Compound & Symmetry & Functional & Remark & Result \\
\hline
CuCrSbO₆ & P4₂nm, No. 102 & HSE06 & - & magnitude of the largest Cr magnetic moment within atomic spheres 1.69 Bohr magnetons; magnitude of the largest Cu magnetic moment within atomic spheres 1.14 Bohr magnetons; magnitude of the largest O magnetic moment within atomic spheres 0.19 Bohr magnetons \\
CeNdO₂Cl₂ & P4mm, No. 99 & HSE06 & 4f moments left out & magnitude of the largest Ce magnetic moment within atomic spheres 0.94 Bohr magnetons \\